Simulation summary

Crystal & Space group & Case & Functional & Remark & Result & expt. \\
\hline
Mg4LaIr2(100) slab & P42/mnm, tetragonal & film 8.4 angstroms in thickness & HSE06 & - & workfunction 3.62 eV & - \\
SrZn3Sb3 & R-3, rhombohedral & Ga_Sb, substituted fraction x = 1/12 & PET-MAD-S 1.6 (machine-learned potential) & - & energy of substitution 0.83 eV & - \\
AgAuPdSn & P3m1, trigonal & - & r2SCAN+D3(BJ)+SOC & - & calculated band-gap energy 0.00 eV & - \\
CoGa2 & P21/m, monoclinic & - & r²SCAN & - & density of states within about 0.4 eV of the Fermi energy 0.375 states/eV per atom & - \\
TaVAl6 & P4/mmm, tetragonal & Ge_Al (next to 8 Al and 4 V), x_Ge = 16.7% & HSE06 & - & density of states within about 0.4 eV of the Fermi energy 0.300 states/eV per atom & - \\
Ir2Si & Pnma & (100) surface, 7.9 Å film & HSEsol & doubtful: it includes the strain energy of another functional's geometry & surface formation energy 2.96 J m-2 & - \\
Cu2CdSnS4 & Pmn21, orthorhombic & Hg_Cd, substituted fraction x = 1/4 & GW (G0W0@r2SCAN) & - & calculated maximum bandgap in the neighbourhood of the Fermi energy 0.222 eV; calculated HOMO-LUMO energy gap ΔE_HL 0.222 eV & undoped Cu2CdSnS4 (I-42m): band gap 1.41 eV \\
CoNiAuAgSn4 & Cm & - & MACE-MPA-0 (machine-learned potential) & - & B_0 82 GPa & - \\
Tl2CO3 & C2/m, monoclinic & V_O^{×} (site 2 of 2), 36-atom supercell & r²SCAN & - & calculated maximum bandgap in the neighbourhood of the Fermi energy 1.742 eV; calculated HOMO-LUMO energy gap ΔE_HL 1.742 eV & - \\
Sr2TiPd3As4 & P-4m2, tetragonal & - & r²SCAN & - & unit cell dimension a 4.361 angstrom; lattice parameter c 10.64 angstrom & - \\
LaPdGaAl2 & - & (100) film, about 9 Å thick ({100} on the underlying tetragonal axes), with In for the outermost Al & PBEsol & - & density of states within about 0.2 eV of the Fermi energy 0.724 states/eV per atom & - \\
Pt3Ge & C2/m & - & PET-OMat-S (machine-learned potential) & - & volume 15.7 Å3/atom & - \\
Ta3Nb4N7 & P3m1, trigonal & Bi_Nb (site 2 of 4), x_Bi = 25% & r²SCAN & - & unit cell dimension a 2.995 angstrom; lattice parameter c 21.01 angstrom; mean dopant–neighbour distance over the 6 closest atoms 2.748 angstrom; relative change in volume per atom 7.703 % & - \\
Ba2CuN2 & I4/mmm, tetragonal & Sr_Ba, substituted fraction x = 1/10 & r²SCAN & - & density of states within about 0.4 eV of the Fermi energy 0.593 states/eV per atom & - \\
La3Bi2Se(10-10) slab & P-3m1, trigonal & film 3.9 angstroms in thickness & r²SCAN & - & density of states within about 0.2 eV of the Fermi energy 0.770 states/eV per atom & - \\
Ba3W2O9 & R-3c, rhombohedral & Ga_W, substituted fraction x = 1/4 & LDA & - & total magnetization of the cell 3 μ_B; maximum local spin moment 0.478 μ_B & - \\
Cs4RuO4 & - & (010) film, about 13 Å thick (on the ordered crystal's own axes) & r²SCAN & - & electron affinity 2.71 eV & - \\
MgHgZn2Te4(11-20) slab & P3m1, trigonal & film 8.8 angstroms in thickness & r²SCAN & - & ionization potential 5.55 eV & - \\
La2Ni2Sn & P4/mbm, tetragonal & V_Ni^{×}, 30-atom supercell & HSE06 & - & density of states within about 0.4 eV of the Fermi energy 0.530 states/eV per atom & - \\
ordered MgSe0.5Te0.5(11-20) slab & R3m, rhombohedral & film 6.6 angstroms in thickness & HSE12 & - & ionization potential 6.40 eV & - \\
AuCuGa2O4 & P-6m2 & Ni substituting for Cu, 1 in 4 & HSE06 & - & calculated maximum bandgap in the neighbourhood of the Fermi energy 1.410 eV; calculated HOMO-LUMO energy gap ΔE_HL 1.410 eV; total magnetization of the cell 1 μ_B; maximum local spin moment 0.742 μ_B & - \\
scheelite-type CaMoO4 & I41/a & Ta substituting for Ca, 1 in 4 & r2SCAN+rVV10 & - & total magnetization of the cell 3 μ_B & - \\
RbAlSe2 & Ama2 & - & PET-MAD-S 1.6 (machine-learned potential) & - & ΔE_f -1.34 eV per atom & - \\
CsICl6 & R-3m & - & HSE06 & - & calculated band-gap energy 3.12 eV & - \\